Cd₂SnSiAs₄ (I-4) by BEEF-vdW → mean atomic volume 28 Å³/atom
CaSnF₆ (P312) by r2SCAN+D3(BJ) → heat of formation -3.3 eV atom⁻¹
Zr₄Si₃GeTe₂Se₂ (Fmm2) by MACE-MPA-0 (machine-learned potential) (remark: doubtful: it relaxed to a cell whose proportions differ from the given one's by over 8%) → heat of formation -0.9 eV atom⁻¹
Ga₃Al₃P₂Sb₄ (P3m1), uniaxially strained by +1.5% along [11-20], zero transverse strain by PBEsol (remark: without LO-TO splitting) → top zone-centre optical mode 409 cm-1